| Crystal | Space group | Functional | ΔE_f [eV atom⁻¹] | experimental value |
|---|---|---|---|---|
| monoclinic NaLiSi2O5 | Pc | DFT-r2SCAN | -2.77 | - |
| monoclinic CsRbCr2Cl6 | P21 | DFT-r2SCAN | -1.78 | - |
| cubic Co6ZnGa | Fm-3m | DFT-r2SCAN | 0.04 | - |
| rhombohedral NiGeF6 | R-3 | r2SCAN+U | -2.55 | - |
| monoclinic Na3Gd3Hg2O8 | C2/m | DFT-r2SCAN | -2.33 | - |
| ZnTaO3F | Pc | r2SCAN+rVV10 | -2.76 | - |
| KPdCrF6 | F-43m | r2SCAN+U | -2.52 | - |
| orthorhombic TlMgCl3 | Pnma | DFT-r2SCAN | -1.78 | - |
| tetragonal AuGaCl4 | P-42c | DFT-r2SCAN | -0.90 | - |
| triclinic AgZrCl7 | P-1 | r2SCAN+rVV10 | -1.37 | - |
| tetragonal BaNH | I4mm | r2SCAN+rVV10 | -0.79 | BaNH (Fm-3m): formation enthalpy -53.8 kcal/mol (298 K) |
| CaYNiSi2 | Cmcm | DFT-r2SCAN | -0.68 | - |